Computed values

r2SCAN run on wurtzite-stannite copper cadmium germanium sulfide (Pmn2_1, orthorhombic), temperature: 300, carriers: holes, doping: 19 finished: hole mobility μh at 300 K along the second-highest-mobility axis (AMSET) = 17 cm2/V·s, POP share of the total hole scattering rate at 300 K (pure crystal) = 93 %, intrinsic hole–polar-phonon scattering rate at 300 K = 45.6 per ps, μh (p = 10¹⁹ cm⁻³, 300 K, AMSET) = 17 cm2/V·s, p-type conductivity at p = 10¹⁹ cm⁻³ and 300 K (AMSET) = 27 S/cm, p-type PF_max (AMSET, best axis, 300 K) = 9.9 μW/(cm K²)